First-principles data

HISS run on beta-silicon nitride, Si(N)–Mg(Si) center, 3-fold Si-coordinated N site, mean distance 1.74 Å, total magnetic moment 1 μB for q = +2 and 0 μB for q = +1, metastable configuration for q = +1 (remark: it has rearranged away from the named sites; a lower electronic state was found; such values missed their lab check) finished: emission width at 0 K (electron capture at charge +2) = 0.50 eV, emission width at 0 K (hole capture at charge +1) = 0.56 eV
r²SCAN run on glassy In2O3, O atom (bonded to 4 In; 3.04 Å from the defect) at an O vacancy holding one H (charge +1; as H on metal; the missing O was bonded to 4 In; nearest metals In at 2.3 Å, In at 2.4 Å, In at 2.5 Å, In at 2.5 Å and In at 3.0 Å) (remark: not checked against measurements; a learned potential made the glass; without the cell's charged background, about 0.2 eV higher per unit of positive charge; with the core hole its sign may differ) finished: initial-state O 1s binding-energy shift (relative to its element's mean in the defect-free film) = 0.17 eV, initial-state O 1s binding-energy shift (relative to the same atom without the defect) = 0.04 eV
rev-vdW-DF2 run on clean (001) surface of Si0.5Ge0.5, 2×1-reconstructed, band of the Si-H stretch of SiH3 bonded to Si (the lower in wavenumber of 2 such; one mode per cell) at the reacting site after the step Si2H6(g) → Si2H5* + H* (at the two atoms of one dimer (bare Si and bare Si)), cell covering 2.5 square nanometres (remark: the product may have lower forms) finished: harmonic wavenumber = 2086 cm-1
RPBE ΔSCF on r2SCAN+rVV10 geometries run on pristine Cu(111), P atom (bonded to 3 F, and to Cu of the surface) of intact adsorbed PF3, at a coverage of 1.14/nm² (remark: its lab check passed, but had no case like this) finished: core-level P 2p3/2 binding energy (from the Fermi level, calibrated to one measured line) = 133.78 eV
r2SCAN molecular dynamics run on rearranged form of amorphous Al2O3 with F, one impact of a neutral 15 eV Ar atom, incident along the normal, aimed at a point 0.1 Å from the highest atom, which is F, on a line that passes 0.07 Å from F 1.3 Å above the top and 0.98 Å from Al at the top, slab at 0 K, depths below the host's highest atom, negative above it (remark: the total energy wasn't well conserved; one trajectory, not a mean; a learned potential made the glass) finished: gain in potential energy (at 1.3 fs) = -0.02 eV, gain in potential energy (at 8.9 fs) = 0.13 eV, gain in potential energy (at 16.7 fs) = 1.87 eV, gain in potential energy (at 24 fs) = 6.17 eV, gain in potential energy (at 28 fs) = 6.03 eV, gain in potential energy (at 63.1 fs) = 5.44 eV
r2SCAN ΔSCF on r2SCAN+rVV10 geometries run on silanol-terminated SiO2 (α-cristobalite, (101) face) with 4.9 single ≡Si–OH sites per nm², C atom (bonded to 3 H and Al; one of 5 alike) of intact adsorbed Al2Me6, at a coverage of 0.61/nm² (remark: not checked against measurements; partly dissociated, with a bond stretched by over 18%) finished: initial-state part of the C 1s shift (relative to C bonded to 3 H and Al in gaseous Al2Me6) = 0.19 eV
RPBE//rev-vdW-DF2 run on CO adsorbed on the mixed aluminum/iridium-terminated (110) face of IrAl already covered with 6.8 Al(CH3) species per square nanometer, 1.02 nm² of surface per periodic cell (remark: the same calculation in rev-vdW-DF2 missed its lab check on clean surfaces) finished: adsorption energy (negative if bound) = 0.05 eV, change in adsorption energy from the clean surface (positive if weaker) = 1.90 eV
r²SCAN run on Ga-Zn-O in the amorphous phase (Ga:Zn at. ratio 1:5), Zn atom (bonded to 3 O and 1 H; to 4 O without the defect; 1.67 Å from the defect) at interstitial H (charge -1; as H on metal; nearest metals Zn at 1.6 Å, Zn at 1.7 Å, Zn at 2.8 Å, Zn at 3.1 Å and Zn at 3.2 Å) (remark: such values missed their lab check; a learned potential made the glass; usually not the lowest form at this charge; includes a lasting rearrangement of the glass) finished: quadrupole coupling C_Q of ⁶⁷Zn = 25.0 MHz, field-gradient asymmetry η = 0.64
r2SCAN ΔSCF on r2SCAN+rVV10 geometries run on hydroxylated (-111) face of monoclinic-phase ZrO2 bearing 4.5 bridging OH groups per square nanometer, O atom (bonded to C, and to Zr of the surface) of intact adsorbed W(CO)6, at a coverage of 0.75/nm² (remark: its lab check passed, but had no case like this) finished: core-level O 1s binding energy (from the vacuum level of the adsorbate-free surface, calibrated to one measured line) = 539.04 eV, core-level O 1s binding-energy shift (relative to the substrate's own line) = 4.38 eV, initial-state part of the O 1s shift (relative to the substrate's own line) = 3.69 eV, final-state (screening) part of the O 1s shift (relative to the substrate's own line) = 0.69 eV
TASK run on O vacancy with 2 N in place of 2 O beside it near the interface of monoclinic HfO2(001) on amorphous SiO2, 0.2 Å from interface 1, on the monoclinic HfO2 side (remark: one site in one model; a metastable level in HSE06; involves a charge at which two N have bonded as N2 or its anion; the defect moves or rebonds away from this site; its depth differs with its charge; the same calculation in HSE06 missed its lab check) finished: transition level above valence band of monoclinic HfO2 (+6/+5) = 3.66 eV
ωB97X-D3(BJ) run on transition state of the gas-phase abstraction SiH(N(CH3)2)3 + CH3 → SiH(N(CH2)(CH3))(N(CH3)2)2 + CH4, reaction path with spin multiplicity 2 finished: magnitude of the imaginary frequency = 1506 cm-1, total Hirshfeld charge on the first reactant's atoms = 0.06 e, net spin population on the first reactant's atoms = 0.46
PBEsol (partly with r2SCAN force constants) + T-matrix and Boltzmann transport run on wurtzite GaN (space group P63mc), interstitial Zn, neutral, 1e20 defects/cm³, 300 K, relaxation-time approximation (remark: the same calculation in r2SCAN missed its lab check) finished: phonon frequency (below which 50% of the heat is carried) = 1.8 THz, phonon mean free path (below which 50% of the heat is carried) = 1000 nm
HSE06 run on monoclinic HfO2 (space group P21/c), Ba on Hf's site next to Ta on Hf's site, charge 0, spin 1/2, about C1 symmetry, nucleus: O with 1 O at 2.04 Å and 4 Hf at 2.13 to 2.77 Å, with the most spin (remark: this charge is never the stable one) finished: net p spin on the atom (in its PAW sphere) = 0.457 electrons
HSE06 run on carbon (space group Fd-3m, #227), Cr(C) defect, charge 0, spin 1, about Td symmetry, nucleus: C with 4 C at 1.54 Å, 3.56 Å from the atom with the most spin, mean of 6 alike finished: isotropic ¹³C hyperfine coupling a = 0.17 MHz, axial ¹³C hyperfine coupling b (A∥ = a + 2b) = 0.48 MHz, net spin on the atom (in its Voronoi cell) = 0.000 electrons
ωB97M-V/SMD//B3LYP-D4 run on Si-N cleavage by aqueous HO2⁻ (O-O bond preserved) in a Si(CH2SiH3)(OH)2-NHSiH3 cluster representing SiCN, with 3 extra explicit water molecules and 1 M etchant, via an associative route (remark: this method missed its lab check; the change with temperature is unreliable; ωB97M-V's Si-N barriers are far below those from measured etch rates) finished: Gibbs energy barrier at 80 °C (largest rise from the reactants or any minimum reached first) = 63.6 kJ/mol, log10 of the Eyring rate per bond in s⁻¹ (80 °C, 1 mol/L of etchant) = 3.5
r2SCAN with HSE06 band edges run on alpha-TeO2 (space group P41212), Se on O's site (remark: the host's gap may be too narrow) finished: transition level above valence band (+2/0) = 1.48 eV, transition level below conduction band (+2/0) = 2.69 eV
HSE06 run on wurtzite BeO (space group P63mc), Re on Be's site, with the pure elements as reservoirs (remark: an unsure finite-size correction; a hybrid suits this metal reservoir poorly; not checked against measurements) finished: formation energy with Fermi level at valence band top (charge -5) = 50.65 eV
RPBE ΔSCF on r2SCAN+rVV10 geometries run on pristine Co(0001), C atom (bonded to 3 H and C; one of 3 alike) of intact adsorbed GaEt3, at a coverage of 1.19/nm² (remark: its lab check passed, but had no case like this; at best metastable, as a reacted form is lower) finished: core-level C 1s binding energy (from the Fermi level, calibrated to one measured line) = 284.24 eV
r²SCAN run on In-Ga-Zn oxide (amorphous, 1:3:6 metal atomic ratio), O atom (bonded to 1 Ga and 2 Zn; 2.96 Å from the defect) at an O vacancy (charge 0; the missing O was bonded to 1 Ga and 3 Zn; nearest metals Zn at 1.7 Å, Zn at 1.7 Å, Zn at 1.9 Å, Ga at 2.1 Å and Ga at 3.3 Å) (remark: such values missed their lab check; a learned potential made the glass) finished: quadrupole coupling C_Q of ¹⁷O = 5.26 MHz, field-gradient asymmetry η = 0.21
rev-vdW-DF2 run on F at a subsurface interstitial site of Mo(100), weakest-bound F at 10.1 atoms/nm² (8/cell), most stable site at 2.15–4.3 Å depth, others still adsorbed finished: largest displacement of a host atom (in the cell, from all its F atoms together) = 0.58 Å, strain energy of the host lattice (in the cell, from all its F atoms together) = 2.69 eV
ωB97M-V//r2SCAN+rVV10 run on HfF4(-111), reaction Hf* + 4 F* + H2(g) → Hf vacancy + HfHF3(g) + HF(g) at a top Hf atom (originally bonded to 6 F), 1.78 nm² cell (remark: r2SCAN+rVV10 missed its lab check on which materials etch) finished: overall reaction energy per atom removed = 4.95 eV
HSE06 on r2SCAN geometries run on In-Ga-Zn oxide (amorphous, 4:1:1 metal atomic ratio), O atom (bonded to 4 In at 2.13 to 2.32 Å), quenched structure 7, no defects (remark: such values missed their lab check; a learned potential made the glass) finished: quadrupole coupling C_Q of ¹⁷O = 2.34 MHz
r²SCAN run on In-Ga-Zn oxide (amorphous, 1:4:1 metal atomic ratio), Zn atom (bonded to 3 O and 1 H; to 4 O without the defect; 1.92 Å from the defect) at an O vacancy holding one H (charge -1; as H on metal; the missing O was bonded to 1 In, 2 Ga and 1 Zn; nearest metals Zn at 2.1 Å, In at 2.2 Å, Ga at 2.2 Å, Ga at 2.8 Å and Zn at 3.1 Å) (remark: such values missed their lab check; a learned potential made the glass; it may ionize in a larger cell; metals trap two of the electrons, and in HSE06 such forms are almost never as stable as charge +1) finished: quadrupole coupling C_Q of ⁶⁷Zn = 18.8 MHz, field-gradient asymmetry η = 0.48
optB88-vdW//rev-vdW-DF2 run on the reaction CH3CH2I* → CH3CHI* + H* on Ru(0001) precovered with 1.3 PhEt per nm², 1.59 nm² cell, PhEt: ethylbenzene (remark: the same calculation in rev-vdW-DF2 missed its lab check on clean surfaces' barriers; an adsorbed state may be short-lived; further bonds break past the saddle; the top lies below the separated reactants or products) finished: reverse activation barrier from the separately adsorbed products = -0.44 eV